Relaxed structures from a DFT study of an O vacancy near the interface of orthorhombic Hf0.5Zr0.5O2(100) on amorphous Al2O3

They can include metastable forms and reference structures, such as a clean host or a free molecule. Learned potentials proposed many of the starting structures, and made any amorphous part.

A periodic cell (Al54Hf25O180Zr25, charge +1, net moment 1 μB), relaxed in r2SCAN:
284
Lattice="11.3069 0 0 0.0483 11.343 0 0 0 24.4208" pbc="T T T"
O 7.126 3.969 0.033
O 6.168 1.626 0.086
O 3.599 8.18 0.111
O 7.59 8.661 0.095
O 4.464 10.78 0.093
O 1.373 3.383 0.173
O 4.703 4.5 0.224
O 8.668 6.097 0.234
O 10.041 10.066 0.366
O 8.996 2.172 0.511
O 1.762 10.925 0.509
O 11.176 6.484 0.584
Zr 6.386 11.149 0.983
Zr 1.908 1.609 1.128
Zr 4.153 6.403 1.074
Zr 8.844 4.213 1.209
Zr 11.101 8.388 1.288
Hf 9.869 0.612 1.541
Hf 5.52 3.061 1.466
Hf 1.11 5.048 1.463
Hf 7.556 7.206 1.53
Hf 3.253 9.728 1.468
O 3.78 1.822 1.789
O 8.161 10.948 1.956
O 10.66 4.047 2.072
O 1.567 8.588 2.078
O 5.937 6.141 2.231
O 9.454 7.901 2.44
O 0.403 1.131 2.482
O 5.087 10.221 2.473
O 7.301 3.402 2.562
O 2.823 5.633 2.554
O 6.058 1.221 2.701
O 3.881 7.999 2.729
O 1.64 3.39 2.794
O 8.362 5.662 2.826
O 10.593 10.235 2.831
O 0.401 6.375 3.141
O 7.099 8.541 3.105
O 2.638 10.959 3.103
O 9.393 1.758 3.211
O 4.875 3.922 3.235
Zr 4.348 0.645 3.738
Zr 8.81 9.653 3.722
Zr 11.152 2.886 3.791
Zr 2.129 7.422 3.812
Zr 6.584 5.127 3.896
Hf 7.562 1.837 4.087
Hf 3.076 4.083 4.138
Hf 9.893 6.359 4.09
Hf 5.334 8.659 4.102
Hf 0.809 10.894 4.103
O 3.174 2.019 4.633
O 0.946 8.857 4.643
O 7.712 11.111 4.617
O 10.003 4.325 4.663
O 5.442 6.622 4.699
O 0.152 1.274 5.13
O 9.217 8.093 5.098
O 4.686 10.393 5.126
O 6.946 3.523 5.196
O 2.419 5.824 5.155
O 5.804 1.301 5.372
O 1.314 3.548 5.417
O 8.1 5.827 5.396
O 3.562 8.13 5.384
O 10.36 10.371 5.414
O 8.845 2.011 5.828
O 4.361 4.293 5.847
O 11.126 6.56 5.829
O 6.629 8.85 5.806
O 2.088 11.074 5.83
Zr 1.956 1.784 6.422
Zr 8.756 4.082 6.429
Zr 4.233 6.368 6.428
Zr 11.013 8.631 6.409
Zr 6.511 10.903 6.402
Hf 9.986 0.611 6.728
Hf 0.972 5.142 6.742
Hf 7.775 7.42 6.722
Hf 5.504 2.872 6.757
Hf 3.263 9.697 6.752
O 3.796 1.706 7.297
O 10.594 3.975 7.304
O 6.091 6.253 7.253
O 1.547 8.571 7.29
O 8.326 10.812 7.303
O 0.462 1.103 7.745
O 2.748 5.649 7.734
O 7.273 3.405 7.778
O 9.534 7.948 7.771
O 5.058 10.196 7.807
O 6.159 1.148 8.037
O 8.464 5.669 7.994
O 3.91 7.954 8.007
O 10.662 10.199 8.026
O 1.622 3.382 8.062
O 9.409 1.758 8.484
O 4.906 3.971 8.496
O 0.389 6.284 8.462
O 7.172 8.507 8.457
O 2.693 10.807 8.5
Zr 6.633 5.163 9.025
Zr 2.133 7.384 9.024
Zr 4.401 0.582 9.057
Zr 11.117 2.861 9.066
Zr 8.854 9.714 9.087
Hf 0.831 10.825 9.302
Hf 7.615 1.858 9.424
Hf 3.106 4.012 9.375
Hf 9.895 6.396 9.357
Hf 5.394 8.583 9.412
O 5.373 6.54 9.83
O 3.202 1.969 9.94
O 0.942 8.814 9.91
O 10.067 4.368 9.991
O 7.721 11.177 9.968
O 0.198 1.19 10.323
O 2.443 5.732 10.263
O 7.012 3.588 10.368
O 9.315 8.118 10.42
O 8.067 5.898 10.543
O 4.749 10.335 10.522
O 10.314 10.44 10.629
O 5.747 1.351 10.716
O 1.315 3.479 10.733
O 3.532 8.068 10.676
O 6.796 8.903 11.006
O 8.897 2.024 11.165
O 4.364 4.239 11.224
O 11.134 6.611 11.188
O 2.116 10.914 11.196
Zr 1.895 1.556 11.546
Zr 11.081 8.765 11.649
Zr 8.641 4.173 11.653
Zr 4.118 6.282 11.651
Zr 6.533 10.874 11.709
Hf 0.825 5.064 11.9
Hf 7.897 7.436 11.958
Hf 3.407 9.552 12.121
Hf 10.024 0.62 12.17
Hf 5.35 2.752 12.206
O 5.924 6.851 12.347
O 10.471 4.121 12.655
O 8.458 10.688 12.701
O 3.446 1.972 12.771
O 2.375 5.938 12.752
O 1.523 8.547 12.796
O 0.402 1.633 12.95
O 7.101 3.419 12.97
O 8.348 5.728 13.083
O 9.693 8.102 13.126
O 11.126 10.366 13.119
O 6.144 0.942 13.218
O 5.221 9.816 13.202
O 3.833 7.727 13.451
O 7.404 8.278 13.831
O 9.428 1.974 13.907
Al 10.978 2.977 13.94
O 1.389 3.874 13.904
Al 5.646 7.824 13.896
O 2.88 10.465 13.905
O 4.431 3.823 14.128
Al 2.126 7.181 14.055
Al 8.69 9.527 14.08
Al 2.917 2.909 14.19
Al 1.211 9.939 14.197
Al 7.908 2.719 14.348
O 0.333 6.374 14.458
Al 7.689 5.738 14.707
Al 10.216 7.379 14.714
Al 6.404 0.347 14.847
O 5.95 6.101 14.8
Al 4.226 9.964 15.01
Al 4.494 5.19 15.198
O 1.584 8.441 15.295
O 7.797 10.58 15.263
O 8.105 4.147 15.387
Al 0.99 4.963 15.392
O 2.775 5.832 15.368
O 10.051 9.066 15.405
O 6.981 1.838 15.508
O 5.288 8.542 15.5
O 2.378 2.133 15.576
O 10.828 3.868 15.576
O 0.785 11.005 15.638
O 8.934 6.618 15.68
O 5.073 11.336 15.817
Al 1.668 0.928 16.514
O 3.25 9.942 16.531
Al 9.383 3.975 16.605
Al 11.027 9.99 16.585
O 4.469 4.913 16.956
Al 6.128 8.168 17.005
Al 2.217 8.652 16.953
Al 8.222 10.333 16.959
Al 7.318 2.006 17.199
O 1.175 5.229 17.216
O 9.075 2.343 17.261
O 7.876 8.648 17.305
O 6.687 6.487 17.446
O 9.824 10.929 17.445
Al 2.931 5.669 17.464
Al 8.602 6.915 17.503
Al 4.341 11.014 17.498
O 7.304 0.313 17.764
O 0.474 1.415 17.754
O 3.091 7.39 17.782
O 0.726 9.195 17.813
O 2.782 0.636 17.87
O 6.473 3.252 17.942
Al 5.952 4.889 17.916
O 8.961 5.097 17.906
O 5.347 9.424 17.945
Al 10.115 1.231 18.184
O 10.33 7.155 18.184
Al 0.225 5.865 18.576
O 5.057 0.322 19.003
Al 1.631 1.094 19.184
O 3.088 5.352 19.302
Al 11.325 8.351 19.274
Al 6.878 0.124 19.477
O 1.193 7.012 19.484
Al 4.982 9.22 19.625
O 10.813 4.745 19.747
O 5.835 4.967 19.684
Al 9.009 5.122 19.747
O 10.157 2.125 19.759
O 1.646 2.852 19.758
Al 3.039 7.24 19.758
O 7.991 6.754 19.857
O 4.98 7.483 19.91
O 3.2 9.196 19.851
O 9.789 8.985 20.016
O 0.504 11.208 20.006
O 8.722 0.193 20.064
Al 3.031 3.883 20.244
O 4.426 2.838 20.305
O 8.118 3.75 20.335
Al 4.414 1.086 20.441
O 6.788 1.663 20.367
Al 0.047 3.209 20.411
Al 6.287 6.459 20.398
O 6.39 10.03 20.363
O 2.741 0.539 20.52
Al 6.239 3.395 20.454
Al 8.572 1.994 20.644
Al 10.208 10.622 20.645
Al 2.023 10.232 20.752
O 0.775 8.927 20.962
Al 8.918 7.802 21.057
O 3.005 7.157 21.824
O 4.975 0.307 21.965
O 2.531 4.26 21.954
O 7.776 8.786 22.041
O 0.18 2.761 22.118
O 6.502 6.268 22.122
Al 6.294 10.318 22.113
O 6.184 3.554 22.269
Al 0.266 7.982 22.344
O 8.699 2.078 22.416
O 2.755 10.073 22.423
O 10.208 10.493 22.403
O 0.47 6.213 22.475
O 5.304 8.886 22.565
Al 2.158 5.85 22.682
O 9.826 7.679 22.691
Al 3.593 8.541 22.804
Al 1.759 2.959 22.918
Al 3.614 0.125 23.101
Al 6.631 7.807 23.132
O 2.689 1.571 23.392
Al 7.226 2.515 23.361
Al 10.158 2.465 23.428
Al 6.056 5 23.427
Al 8.773 9.68 23.423
O 7.374 10.906 23.417
Al 10.182 5.998 23.548
O 10.021 4.227 23.776
O 0.691 8.864 23.783
Al 0.212 10.635 23.787
O 11.115 1.059 24.19
O 2.432 5.816 24.41
O 5.932 6.715 24.353

A periodic cell (Al54Hf25O180Zr25, charge +2), relaxed in r2SCAN:
284
Lattice="11.3069 0 0 0.0483 11.343 0 0 0 24.4208" pbc="T T T"
O 2.473 5.809 0.029
O 6.148 1.655 0.118
O 7.138 3.998 0.058
O 3.592 8.185 0.101
O 7.574 8.734 0.124
O 4.441 10.784 0.095
O 1.378 3.383 0.186
O 4.718 4.527 0.229
O 8.697 6.146 0.213
O 10.007 10.093 0.365
O 8.945 2.174 0.477
O 1.719 10.881 0.481
O 11.188 6.479 0.576
Zr 6.347 11.185 1.034
Zr 1.904 1.596 1.133
Zr 4.168 6.426 1.103
Zr 8.844 4.237 1.222
Zr 11.091 8.385 1.283
Hf 9.857 0.635 1.549
Hf 5.51 3.088 1.482
Hf 1.127 5.051 1.483
Hf 7.563 7.228 1.534
Hf 3.237 9.726 1.47
O 3.77 1.836 1.789
O 10.665 4.033 2.048
O 8.144 10.979 1.951
O 1.559 8.572 2.061
O 5.951 6.153 2.244
O 9.461 7.915 2.442
O 0.395 1.145 2.477
O 5.07 10.237 2.481
O 7.303 3.416 2.571
O 2.833 5.646 2.578
O 6.04 1.239 2.72
O 3.877 8.014 2.728
O 1.641 3.402 2.804
O 8.37 5.678 2.816
O 10.581 10.257 2.822
O 0.4 6.367 3.139
O 7.099 8.557 3.103
O 2.618 10.98 3.077
O 9.385 1.782 3.203
O 4.874 3.939 3.249
Zr 8.81 9.666 3.733
Zr 4.332 0.653 3.756
Zr 11.153 2.898 3.797
Zr 2.126 7.426 3.821
Zr 6.591 5.139 3.907
Hf 7.558 1.849 4.098
Hf 9.896 6.369 4.1
Hf 5.336 8.664 4.113
Hf 0.798 10.904 4.103
Hf 3.075 4.096 4.154
O 3.168 2.03 4.638
O 0.937 8.865 4.63
O 7.711 11.123 4.615
O 9.999 4.335 4.654
O 5.44 6.63 4.704
O 0.147 1.283 5.127
O 9.214 8.104 5.098
O 4.681 10.399 5.128
O 6.942 3.533 5.204
O 2.413 5.835 5.167
O 5.801 1.308 5.378
O 1.311 3.556 5.422
O 8.101 5.837 5.392
O 3.559 8.136 5.383
O 10.358 10.379 5.408
O 8.844 2.019 5.824
O 11.125 6.567 5.829
O 6.628 8.858 5.805
O 2.088 11.079 5.819
O 4.356 4.301 5.856
Zr 1.953 1.791 6.428
Zr 8.755 4.089 6.434
Zr 4.231 6.376 6.437
Zr 11.013 8.639 6.411
Zr 6.509 10.911 6.408
Hf 9.983 0.618 6.729
Hf 0.972 5.148 6.749
Hf 7.773 7.427 6.726
Hf 5.501 2.879 6.764
Hf 3.259 9.704 6.755
O 3.793 1.71 7.298
O 10.594 3.978 7.301
O 6.091 6.259 7.254
O 1.547 8.574 7.285
O 8.327 10.817 7.299
O 0.461 1.106 7.743
O 2.75 5.651 7.743
O 7.275 3.408 7.778
O 9.535 7.953 7.768
O 5.057 10.199 7.807
O 6.158 1.15 8.037
O 8.464 5.675 7.989
O 3.907 7.959 8.009
O 10.664 10.203 8.018
O 1.621 3.386 8.064
O 9.41 1.759 8.481
O 4.907 3.974 8.5
O 0.39 6.289 8.461
O 7.172 8.513 8.458
O 2.692 10.813 8.497
Zr 6.633 5.165 9.025
Zr 2.134 7.384 9.028
Zr 4.401 0.584 9.058
Zr 11.118 2.862 9.067
Zr 8.859 9.716 9.081
Hf 0.831 10.828 9.299
Hf 7.616 1.858 9.421
Hf 3.105 4.017 9.377
Hf 9.895 6.398 9.354
Hf 5.393 8.585 9.414
O 5.374 6.543 9.834
O 3.208 1.973 9.942
O 0.945 8.817 9.904
O 10.065 4.369 9.982
O 7.72 11.173 9.964
O 0.202 1.191 10.323
O 2.439 5.735 10.27
O 7.011 3.587 10.364
O 9.314 8.12 10.415
O 8.066 5.899 10.534
O 4.749 10.338 10.526
O 10.319 10.439 10.62
O 5.749 1.35 10.712
O 1.317 3.479 10.731
O 3.535 8.07 10.684
O 6.782 8.896 11.013
O 8.898 2.021 11.159
O 4.36 4.24 11.227
O 11.138 6.611 11.186
O 2.12 10.914 11.198
Zr 1.903 1.557 11.544
Zr 8.647 4.169 11.639
Zr 11.086 8.763 11.639
Zr 4.123 6.283 11.655
Zr 6.539 10.874 11.704
Hf 0.835 5.065 11.901
Hf 7.895 7.434 11.95
Hf 3.414 9.558 12.124
Hf 10.029 0.614 12.161
Hf 5.349 2.751 12.195
O 5.928 6.831 12.366
O 10.478 4.113 12.644
O 8.462 10.681 12.688
O 3.453 1.964 12.779
O 2.386 5.937 12.761
O 1.527 8.546 12.796
O 0.412 1.617 12.948
O 7.095 3.429 12.958
O 8.364 5.723 13.064
O 9.693 8.099 13.106
O 11.123 10.358 13.115
O 6.164 0.95 13.211
O 5.228 9.825 13.223
O 3.841 7.729 13.469
O 7.408 8.272 13.825
O 9.432 1.959 13.89
Al 10.988 2.963 13.919
O 1.398 3.871 13.886
Al 5.657 7.814 13.908
O 2.884 10.461 13.912
O 4.431 3.818 14.143
Al 2.128 7.183 14.051
Al 8.692 9.522 14.065
Al 2.919 2.902 14.196
Al 1.214 9.94 14.188
Al 7.897 2.682 14.312
O 0.34 6.36 14.457
Al 7.695 5.694 14.675
Al 10.223 7.369 14.674
Al 6.393 0.329 14.834
O 5.968 6.086 14.832
Al 4.23 9.949 15.012
Al 4.498 5.181 15.211
O 7.791 10.567 15.248
O 1.583 8.437 15.293
O 8.127 4.109 15.354
Al 1 4.945 15.388
O 2.77 5.817 15.398
O 10.054 9.046 15.39
O 6.979 1.82 15.494
O 5.297 8.525 15.517
O 2.353 2.162 15.596
O 10.855 3.829 15.564
O 8.939 6.601 15.633
O 0.789 11.007 15.632
O 5.067 11.329 15.821
Al 1.64 0.944 16.521
O 3.259 9.927 16.543
Al 9.403 3.897 16.556
Al 11.021 9.99 16.56
Al 2.216 8.645 16.944
Al 8.213 10.325 16.939
O 4.473 4.929 16.977
Al 6.136 8.153 17.021
Al 7.314 1.993 17.179
O 1.153 5.221 17.239
O 9.07 2.306 17.282
O 7.889 8.631 17.292
Al 8.635 6.912 17.407
O 9.812 10.904 17.426
Al 2.918 5.669 17.462
O 6.732 6.479 17.514
Al 4.331 11.01 17.497
O 7.274 0.297 17.744
O 0.437 1.394 17.774
O 9.002 5.067 17.827
O 3.076 7.389 17.803
O 0.722 9.194 17.796
O 2.768 0.645 17.873
O 6.492 3.254 17.925
Al 5.948 4.88 17.934
O 5.369 9.418 17.959
O 10.305 7.152 18.198
Al 10.076 1.18 18.253
Al 0.203 5.87 18.589
O 5.039 0.285 19.029
Al 1.603 1.117 19.182
Al 11.325 8.371 19.24
O 3.1 5.363 19.317
Al 6.868 0.128 19.456
O 1.171 7.012 19.502
Al 8.95 5.002 19.599
Al 5.015 9.222 19.641
O 5.863 4.943 19.709
O 10.168 2.206 19.767
O 1.628 2.9 19.752
Al 3.051 7.235 19.762
O 8.797 0.245 19.94
O 10.733 4.846 19.85
O 5.056 7.482 19.917
O 3.226 9.18 19.882
O 8.134 6.612 20.037
O 9.77 9.013 19.966
O 0.489 11.213 20.006
O 4.43 2.827 20.301
Al 3.043 3.888 20.25
Al 4.373 1.079 20.437
O 6.803 1.637 20.381
Al 0.045 3.273 20.441
O 8.099 3.732 20.353
Al 6.327 6.422 20.436
O 6.444 10.035 20.39
O 2.703 0.549 20.521
Al 6.229 3.365 20.507
Al 8.585 1.996 20.641
Al 10.215 10.629 20.637
Al 2.018 10.226 20.746
O 0.744 8.931 20.939
Al 8.859 7.932 21.012
O 3.036 7.15 21.823
O 4.918 0.312 21.96
O 2.603 4.234 21.977
O 0.195 2.788 22.129
O 7.834 8.819 22.119
Al 6.242 10.382 22.129
O 6.505 6.287 22.161
O 6.217 3.543 22.306
O 9.871 7.298 22.294
Al 0.293 7.861 22.26
O 8.717 2.06 22.403
O 2.728 10.054 22.423
O 10.134 10.503 22.392
O 0.577 6.121 22.517
O 5.32 8.906 22.56
Al 2.259 5.82 22.72
Al 3.61 8.544 22.799
Al 1.77 2.966 22.935
Al 3.571 0.113 23.114
Al 6.645 7.838 23.166
O 2.661 1.557 23.405
Al 7.284 2.506 23.431
Al 10.163 2.458 23.42
Al 6.071 5.007 23.449
O 7.316 10.998 23.408
Al 10.228 5.949 23.546
Al 8.696 9.842 23.482
O 0.537 8.809 23.711
O 9.99 4.213 23.752
Al 0.172 10.618 23.77
O 11.094 1.055 24.182
O 5.952 6.754 24.386

A periodic cell (Al54Hf25O180Zr25), relaxed in r2SCAN:
284
Lattice="11.3069 0 0 0.0483 11.343 0 0 0 24.4208" pbc="T T T"
O 6.216 1.539 0.116
O 7.096 3.922 0.096
O 3.621 8.175 0.069
O 4.473 10.754 0.074
O 1.387 3.397 0.188
O 4.681 4.458 0.247
O 7.377 8.747 0.177
O 8.575 6.036 0.293
O 10.055 10.208 0.345
O 8.953 2.159 0.455
O 1.793 10.963 0.489
O 11.175 6.399 0.76
Zr 4.137 6.385 1.044
Zr 6.423 11.018 0.951
Zr 1.903 1.617 1.124
Zr 11.03 8.416 1.109
Zr 8.828 4.195 1.248
Hf 3.22 9.692 1.438
Hf 9.874 0.629 1.522
Hf 5.527 2.994 1.469
Hf 1.129 5.013 1.499
Hf 7.517 7.214 1.545
O 3.779 1.779 1.792
O 1.528 8.512 1.996
O 8.178 10.942 1.973
O 10.661 3.961 2.067
O 5.924 6.146 2.246
O 9.462 7.9 2.417
O 0.404 1.117 2.476
O 5.073 10.172 2.456
O 7.298 3.369 2.586
O 2.853 5.595 2.556
O 6.056 1.174 2.718
O 3.861 7.972 2.711
O 1.654 3.345 2.813
O 10.599 10.234 2.808
O 8.355 5.647 2.854
O 7.104 8.531 3.138
O 2.629 10.901 3.104
O 9.385 1.746 3.216
O 4.883 3.883 3.238
O 0.437 6.225 3.258
Zr 4.343 0.607 3.719
Zr 8.835 9.639 3.706
Zr 11.15 2.867 3.798
Zr 2.099 7.397 3.775
Zr 6.575 5.1 3.897
Hf 7.554 1.802 4.089
Hf 3.086 4.063 4.141
Hf 9.897 6.339 4.092
Hf 5.315 8.633 4.086
Hf 0.8 10.867 4.083
O 3.18 1.987 4.636
O 0.925 8.825 4.624
O 7.72 11.08 4.63
O 9.99 4.301 4.67
O 5.434 6.596 4.703
O 0.154 1.247 5.128
O 9.215 8.075 5.099
O 4.686 10.367 5.119
O 6.945 3.498 5.206
O 2.43 5.808 5.164
O 5.804 1.272 5.381
O 1.318 3.526 5.422
O 8.092 5.806 5.405
O 3.55 8.112 5.372
O 10.358 10.349 5.405
O 8.846 1.988 5.836
O 6.605 8.819 5.819
O 2.082 11.044 5.829
O 4.365 4.269 5.852
O 11.104 6.538 5.864
Zr 1.961 1.757 6.412
Zr 8.757 4.062 6.426
Zr 4.225 6.355 6.418
Zr 11.01 8.608 6.403
Zr 6.515 10.871 6.393
Hf 9.988 0.589 6.721
Hf 0.977 5.124 6.736
Hf 7.77 7.402 6.715
Hf 3.264 9.673 6.74
Hf 5.51 2.847 6.755
O 3.797 1.682 7.299
O 10.598 3.953 7.305
O 6.088 6.232 7.257
O 1.547 8.544 7.284
O 8.33 10.788 7.305
O 0.464 1.084 7.744
O 2.752 5.627 7.741
O 7.276 3.382 7.783
O 9.532 7.932 7.773
O 5.056 10.175 7.808
O 6.163 1.124 8.039
O 8.466 5.649 7.995
O 3.91 7.934 8.004
O 10.668 10.178 8.02
O 1.627 3.36 8.061
O 9.415 1.734 8.486
O 4.91 3.947 8.499
O 0.395 6.26 8.471
O 7.173 8.488 8.462
O 2.693 10.785 8.499
Zr 4.403 0.561 9.05
Zr 6.632 5.147 9.019
Zr 2.134 7.366 9.021
Zr 11.12 2.844 9.059
Zr 8.857 9.696 9.081
Hf 0.833 10.809 9.295
Hf 7.618 1.841 9.418
Hf 3.107 4 9.368
Hf 9.895 6.381 9.35
Hf 5.393 8.568 9.407
O 5.373 6.524 9.833
O 3.211 1.954 9.939
O 0.945 8.798 9.907
O 10.068 4.351 9.986
O 7.725 11.16 9.967
O 0.205 1.173 10.323
O 2.446 5.717 10.266
O 7.011 3.57 10.368
O 9.318 8.102 10.418
O 8.066 5.885 10.536
O 4.754 10.319 10.522
O 10.319 10.423 10.623
O 5.751 1.334 10.711
O 1.319 3.463 10.727
O 3.534 8.056 10.677
O 6.795 8.886 11.005
O 8.902 2.01 11.161
O 4.366 4.226 11.227
O 11.136 6.597 11.19
O 2.126 10.899 11.196
Zr 1.908 1.54 11.538
Zr 8.647 4.16 11.641
Zr 11.087 8.751 11.645
Zr 4.123 6.27 11.652
Zr 6.54 10.858 11.704
Hf 0.835 5.05 11.895
Hf 7.898 7.423 11.953
Hf 3.417 9.538 12.126
Hf 10.037 0.607 12.163
Hf 5.359 2.736 12.193
O 5.926 6.836 12.354
O 10.475 4.109 12.649
O 2.375 5.94 12.748
O 8.467 10.679 12.697
O 3.453 1.966 12.77
O 1.528 8.539 12.797
O 0.419 1.622 12.943
O 7.106 3.402 12.96
O 8.349 5.712 13.069
O 9.694 8.091 13.115
O 11.138 10.358 13.109
O 6.142 0.928 13.21
O 5.23 9.802 13.205
O 3.839 7.716 13.452
O 7.405 8.27 13.823
O 9.448 1.954 13.894
Al 10.998 2.965 13.928
O 1.396 3.882 13.879
Al 5.65 7.821 13.901
O 2.889 10.456 13.908
O 4.432 3.82 14.135
Al 2.131 7.177 14.058
Al 8.687 9.519 14.078
Al 2.917 2.911 14.181
Al 1.217 9.936 14.199
Al 7.924 2.692 14.324
O 0.339 6.371 14.469
Al 7.696 5.707 14.693
Al 10.222 7.378 14.701
Al 6.397 0.331 14.84
O 5.96 6.086 14.81
Al 4.216 9.96 15.035
Al 4.493 5.185 15.207
O 1.606 8.443 15.295
O 7.782 10.56 15.255
O 8.148 4.119 15.354
Al 1.004 4.958 15.398
O 2.772 5.826 15.368
O 10.062 9.062 15.386
O 6.997 1.819 15.485
O 5.278 8.532 15.51
O 2.34 2.157 15.564
O 10.862 3.838 15.569
O 8.929 6.617 15.647
O 0.793 11.01 15.63
O 5.015 0 15.819
Al 1.631 0.959 16.518
Al 9.412 3.907 16.581
O 3.249 9.958 16.559
Al 11.015 10.008 16.577
O 4.456 4.927 16.968
Al 6.117 8.168 17.022
Al 2.205 8.669 16.966
Al 8.214 10.331 16.956
Al 7.326 1.998 17.175
O 1.171 5.252 17.235
O 9.074 2.315 17.29
O 7.87 8.636 17.275
Al 8.61 6.916 17.448
O 9.807 10.96 17.379
Al 2.93 5.7 17.483
O 6.696 6.482 17.461
Al 4.334 11.038 17.515
O 7.26 0.304 17.737
O 0.437 1.445 17.753
O 8.989 5.074 17.834
O 3.114 7.42 17.777
O 0.711 9.211 17.802
O 2.781 0.696 17.859
O 6.482 3.268 17.87
Al 5.941 4.888 17.92
O 5.373 9.451 17.959
O 10.307 7.164 18.175
Al 10.083 1.196 18.299
Al 0.231 5.928 18.59
O 5.053 0.321 19.044
Al 1.618 1.189 19.168
O 3.108 5.408 19.315
Al 11.279 8.401 19.295
Al 6.898 0.173 19.463
O 1.205 7.082 19.467
Al 8.986 5.078 19.62
O 10.179 2.317 19.749
O 1.653 2.956 19.742
O 5.844 4.955 19.688
O 9.681 9.208 19.724
Al 5.039 9.256 19.652
O 10.776 4.889 19.827
Al 3.046 7.291 19.777
O 8.844 0.36 19.887
O 8.069 6.669 19.87
O 5.052 7.512 19.904
O 3.244 9.237 19.862
O 0.435 0.015 19.976
Al 3.04 3.959 20.278
O 6.826 1.703 20.35
O 4.421 2.881 20.364
Al 0.075 3.335 20.44
O 8.104 3.819 20.38
Al 6.329 6.445 20.404
O 6.492 10.068 20.389
O 2.723 0.606 20.498
Al 4.394 1.123 20.455
Al 6.238 3.413 20.539
Al 8.611 2.083 20.626
Al 10.249 10.663 20.588
Al 2.028 10.288 20.725
Al 9.024 7.919 20.848
O 0.702 9.074 20.891
O 2.968 7.199 21.786
O 4.973 0.345 21.965
O 2.472 4.376 21.957
O 0.211 2.848 22.13
O 6.447 6.205 22.123
O 7.872 8.6 22.075
Al 6.264 10.366 22.128
O 6.229 3.491 22.335
Al 11.211 8.108 22.276
O 10.191 10.447 22.341
O 8.753 2.094 22.39
O 2.785 10.138 22.379
O 5.303 8.887 22.497
O 0.322 6.344 22.578
Al 2.024 5.983 22.689
Al 3.561 8.579 22.768
Al 1.792 3.031 22.934
Al 3.616 0.159 23.121
Al 6.599 7.774 23.108
O 2.725 1.633 23.378
Al 7.323 2.455 23.449
Al 10.191 2.522 23.414
O 7.425 10.862 23.361
Al 6.048 4.95 23.457
Al 8.803 9.536 23.459
O 0.771 8.965 23.648
Al 10.159 6.083 23.736
O 9.85 7.946 23.655
Al 0.224 10.687 23.729
O 9.995 4.269 23.806
O 11.151 1.118 24.16
O 5.923 6.672 24.346
O 2.4 5.839 24.405
